At the TM level, Ni substituting for Pt in Y2PtSi3 (space group P6/mmm) (1 in 4) shows a density of states within about 0.4 eV of the Fermi level of 0.352 states/eV per atom.